chalcopyrite cadmium germanium phosphide, calcium dopant on a cadmium site, substitution level 1/8 by r²SCAN -> lattice parameter along the a axis 5.833 Å, c-axis lattice parameter 10.75 Å, average distance from the impurity site to the 4 nearest atoms 2.710 Å, change in cell volume per atom 1.728 %
Ba2Ga3Al [Fmmm], neutral Ba vacancy (next to 2 Al and 10 Ga), 24-atom cell by GGA-PBEsol -> average DOS within approximately ±0.4 eV of the Fermi level 0.715 states/eV per atom